First-principles data

CsMgBr3 [Pm-3m] / hybrid DFT (HSE06) / computed band gap 3.90 eV